First-principles data

PdNi2Al in P4/mmm / r²SCAN / mean atomic volume 12 A^3/atom
Ga7AlP4Bi4 in R3m / r²SCAN / mass per unit volume 5.935 g/cm3 / mean nearest-neighbour (NN) spacing 2.475 Å / a-axis lattice constant 4.167 Å / c-axis lattice parameter 82.34 Å / average nearest-neighbor distance at the 4-coordinate Bi site 2.666 Å
PtPd2Al in Fmmm / MACE-MPA-0 (machine-learned potential) / mean atomic volume 15 A^3/atom
Mn4CuC2As in P-6m2 / HSE / net magnetization 1.7 μ_B/atom
Ta3NbFe4Co4Ga4 in P-43m, +3% biaxial strain parallel to (111), zero out-of-plane strain / r²SCAN / net magnetization 0.3 μ_B/atom
MnPt2Co in I4/mmm / GGA-PBEsol (remark: not the ground state) / bulk modulus 202 GPa
MgLa2ZrO6 in R-3, +0.5% biaxial strain in the (0001) plane / GGA-PBEsol / mean atomic volume 13 A^3/atom
PbSnSTe in I-4m2 / GGA-PBEsol / mean atomic volume 29 A^3/atom